Simulation summary

Crystal & Symmetry & Case & Functional & Remark & Result \\
\hline
Sn3SeS5 & R3 & -2.25% uniaxial strain along [11-20], other dimensions held & r2SCAN+D3(BJ) & - & ΔE vs. the undeformed cell 5.076 meV atom⁻¹; stress along the uniaxial loading direction (positive for tension) -3.133 GPa \\
KNaBa2Br6 & R3, #146 & (0001) plane strained biaxially by +1.5%, remaining dimensions unchanged & PET-OMat-S (machine-learned potential) & - & ΔE vs. the undeformed cell 1.901 meV atom⁻¹; mean in-plane stress σ∥ (positive = tensile) 0.469 GPa \\
CdAlSbSe & R3m, #160 & (0001) plane strained biaxially by -3.6%, remaining dimensions unchanged & LDA & - & ΔE vs. the undeformed cell 32.27 meV atom⁻¹; mean in-plane stress σ∥ (positive = tensile) -5.604 GPa \\
Nb4N5 & I4/m, #87 & -0.8% (001) biaxial strain & PET-MAD-S 1.6 (machine-learned potential) & - & ΔE vs. the undeformed cell 2.439 meV atom⁻¹; mean in-plane stress σ∥ (positive = tensile) -4.527 GPa \\
GeSi7 & I-42m, #121 & +1% (001) biaxial strain & r2SCAN & - & ΔE vs. the undeformed cell 2.229 meV atom⁻¹; mean in-plane stress σ∥ (positive = tensile) 1.758 GPa \\
Al5C3N & P63mc & -1.5% biaxial strain in the (10-10) plane & r2SCAN & - & ΔE vs. the undeformed cell 6.344 meV atom⁻¹; mean in-plane stress σ∥ (positive = tensile) -6.122 GPa \\
HfGeO4 & I41/a & +1.2% uniaxial strain along [100] & PBEsol & - & ΔE vs. the undeformed cell 1.443 meV atom⁻¹; stress along the uniaxial loading direction (positive for tension) 3.761 GPa \\
Ga3NAs2 & P3m1 & +2.4% biaxial strain in the (10-10) plane, other dimensions held & MACE-MPA-0 (machine-learned potential) & - & ΔE vs. the undeformed cell 10.93 meV atom⁻¹; mean in-plane stress σ∥ (positive = tensile) 3.509 GPa \\
Zn2SnSiO6 & R3, #146 & (11-20) plane strained biaxially by +3.6%, remaining dimensions unchanged & r2SCAN & - & ΔE vs. the undeformed cell 37.08 meV atom⁻¹; mean in-plane stress σ∥ (positive = tensile) 15.41 GPa \\
BaCaNi & P21/m, #11 & ε_[100] = -2%, uniaxial & r2SCAN & - & ΔE vs. the undeformed cell 0.544 meV atom⁻¹; stress along the uniaxial loading direction (positive for tension) -0.252 GPa \\
CaRhCoP2 & I-4m2, #119 & +1.5% shear deformation between [110] and [001] & MACE-MPA-0 (machine-learned potential) & - & ΔE vs. the undeformed cell 0.609 meV atom⁻¹; shear component of the stress tensor 0.875 GPa \\
Al2AsSb & P-4m2, #115 & -1.5% strain along the [110] axis, no transverse cell relaxation & PBEsol & - & ΔE vs. the undeformed cell 1.715 meV atom⁻¹; stress along the uniaxial loading direction (positive for tension) -1.408 GPa \\
Fr2LuAgBr6 & Fm-3m & +1.5% uniaxial strain along [110] & r2SCAN+D3(BJ)-ATM & - & ΔE vs. the undeformed cell 0.655 meV atom⁻¹; stress along the uniaxial loading direction (positive for tension) 0.398 GPa \\
Ga7AlS8 & P3m1, #156 & ε_[11-20] = +1%, uniaxial & r2SCAN+rVV10 & - & ΔE vs. the undeformed cell 0.744 meV atom⁻¹; stress along the uniaxial loading direction (positive for tension) 1.100 GPa \\
PbCd4Se5 & Imm2, #44 & +3.6% shear deformation between [100] and [010] & r2SCAN & - & ΔE vs. the undeformed cell 0.799 meV atom⁻¹; shear component of the stress tensor 0.232 GPa \\
In (indium) & I4/mmm, #139 & +3% (100) biaxial strain & PBEsol & doubtful & ΔE vs. the undeformed cell 11.04 meV atom⁻¹ \\
YAl2 (yttrium dialuminide) & P6/mmm, #191 & -1% (0001) biaxial strain & PBEsol & doubtful & ΔE vs. the undeformed cell 2.251 meV atom⁻¹ \\
rhombohedral antimony & - & +1% (11-20) biaxial strain & SevenNet-l3i5 (machine-learned potential) & - & ΔE vs. the undeformed cell 1.202 meV atom⁻¹; mean in-plane stress σ∥ (positive = tensile) 0.593 GPa \\
Cd4HgS3Te2 & R3m & +6.75% shear strain between [11-20] and [1-100] & r2SCAN & - & ΔE vs. the undeformed cell 7.261 meV atom⁻¹; shear component of the stress tensor 1.200 GPa \\
Sn2Ge2SSe3 & R3m, #160 & ε_[11-20] = -1.5%, uniaxial & MACE-MPA-0 (machine-learned potential) & - & ΔE vs. the undeformed cell 0.485 meV atom⁻¹; stress along the uniaxial loading direction (positive for tension) -0.429 GPa \\
SrCu2SiS3Se & P1, #1 & (001) plane strained biaxially by +1.6%, remaining dimensions unchanged & PBEsol & - & ΔE vs. the undeformed cell 4.701 meV atom⁻¹; mean in-plane stress σ∥ (positive = tensile) 2.237 GPa \\
CaRu2GeAs & I4mm & +0.5% biaxial strain in the (100) plane & PET-OMat-S (machine-learned potential) & - & ΔE vs. the undeformed cell 0.540 meV atom⁻¹; mean in-plane stress σ∥ (positive = tensile) 0.928 GPa \\
Ge4C & R3m, #160 & +2% (0001) biaxial strain & PET-OMat-S (machine-learned potential) & - & ΔE vs. the undeformed cell 7.006 meV atom⁻¹; mean in-plane stress σ∥ (positive = tensile) 2.871 GPa \\
W (tungsten) & Im-3m, #229 & +1% strain along the [111] axis, no transverse cell relaxation & PET-OMat-S (machine-learned potential) & - & ΔE vs. the undeformed cell 2.351 meV atom⁻¹; stress along the uniaxial loading direction (positive for tension) 4.562 GPa \\
Si & Ia-3 & +5.4% shear strain between [001] and [110] & HSE06 & - & ΔE vs. the undeformed cell 12.30 meV atom⁻¹; shear component of the stress tensor 4.033 GPa \\
HfSiO4 (hafnium silicate) & I41/amd, #141 & ε_[001] = +1%, uniaxial & PBEsol & - & ΔE vs. the undeformed cell 1.236 meV atom⁻¹; stress along the uniaxial loading direction (positive for tension) 3.860 GPa \\
Mg3Mn3Se4Te2 & P3m1, #156 & (0001) plane strained biaxially by +3%, remaining dimensions unchanged & CHGNet 0.3.0+D3(BJ) (machine-learned potential) & not the ground state & ΔE vs. the undeformed cell 12.22 meV atom⁻¹; mean in-plane stress σ∥ (positive = tensile) 2.402 GPa \\
SrAgO2 & C2/m, #12 & +2.4% strain along the [001] axis, no transverse cell relaxation & r2SCAN & - & ΔE vs. the undeformed cell 3.348 meV atom⁻¹; stress along the uniaxial loading direction (positive for tension) 2.847 GPa \\
CsRb3H4Se4 & P1, #1 & ε_[100] = -2%, uniaxial & PBEsol & - & ΔE vs. the undeformed cell 1.129 meV atom⁻¹; stress along the uniaxial loading direction (positive for tension) -0.648 GPa \\
Ag2CdGeTe2Se2 & C2 & +0.75% biaxial strain in the (100) plane & PET-OMAD-S (machine-learned potential) & - & ΔE vs. the undeformed cell 0.404 meV atom⁻¹; mean in-plane stress σ∥ (positive = tensile) 0.308 GPa \\
RuRhPtAl3 & Amm2, #38 & -1.5% (001) biaxial strain & PET-OMAD-S (machine-learned potential) & - & ΔE vs. the undeformed cell 6.747 meV atom⁻¹; mean in-plane stress σ∥ (positive = tensile) -5.576 GPa \\
wurtzite magnesium telluride & - & -1.5% (0001) biaxial strain & LAK & - & ΔE vs. the undeformed cell 3.521 meV atom⁻¹; mean in-plane stress σ∥ (positive = tensile) -1.099 GPa \\